Formula  Space group  Case  Theory  Remark  Result
arsenic monosulfide  C2/c  at a pressure of 1.5 GPa  rev-vdW-DF2  doubtful  effective mass of electrons 0.53 m₀
carbon diselenide  P4_2/mnm  at a pressure of 0.5 GPa  PBEsol+D3(BJ)  -  V/N 25 Å3/atom
HfGeSeTe3  Cmc2_1  at a pressure of 2 GPa  HSE06+D3(BJ)  -  calculated direct band gap 0.865 eV
Cr4Al11  P-1  at a pressure of 4 GPa  PBEsol+DMFT  -  quasiparticle mass enhancement factor m*/m_b 1.479
MgIn2SnO6  P-6m2  -  MACE-MPA-0 (machine-learned potential)  -  lowest Γ-point phonon frequency excluding acoustic modes (imaginary reported as negative) -26.90 cm^-1
CsRbCdFeH6  P3m1  -  N12-SX  -  calculated direct band gap 3.748 eV
Sc5RhAg4  P4/mmm  -  PET-OMAD-S (machine-learned potential)  without LO-TO splitting  ω_max(Γ) 253 cm^-1
Dy2CuGa  P4/mmm  -2.25% uniaxial strain along [001]  PBEsol  not the ground state  V/N 21 Å3/atom
Cs3Tl2GaO6  C2/m  (010) biaxial strain, ε = -0.75%  TPSS  -  calculated direct band gap 1.500 eV
CoAg  R-3m  (0001) biaxial strain, ε = +0.8%  LDA  -  net magnetization 0.8 Bohr magnetons per atom
Fe8PtNi  P3m1  -  EAM (force field)  -  lowest Γ-point phonon frequency excluding acoustic modes (imaginary reported as negative) 27.61 cm^-1
Nb3WCo2Si4  C2  -  optB86b-vdW  -  V/N 14 Å3/atom